Mo substituting for Al at the Σ3 (111)[1-10] symmetric tilt grain boundary in CsCl-type IrAl, most stable site, one solute atom per 0.62 nm² / DFT (r2SCAN) / r_min(Mo–Ir) measured from the solute 2.73 angstrom / r_min(Mo–Al) measured from the solute 3.14 angstrom / net Bader charge of the Mo solute 1.07 e / μ_Hirshfeld(Mo solute) 0.00 Bohr magnetons / atomic volume of the Mo solute (Voronoi) 17.1 Å^3